{"compound": "Ti2SnGeO8", "space_group": "Immm", "method": "DFT (PBEsol)", "ρ_calc [g cm⁻³]": 5.417, "mean NN distance [Å]": 1.928, "cell length a [Å]": 5.975, "lattice constant b [Å]": 6.506, "cell parameter along the c axis [Å]": 6.546, "average nearest-neighbor distance around Sn (CN = 6) [Å]": 2.047}
{"compound": "La3In4Ga", "space_group": "I4/mcm", "method": "DFT (PBEsol)", "ρ_calc [g cm⁻³]": 7.144, "mean NN distance [Å]": 3.031, "cell length a [Å]": 8.535, "cell parameter along the c axis [Å]": 12.07, "average nearest-neighbor distance around Ga (CN = 6) [Å]": 3.139}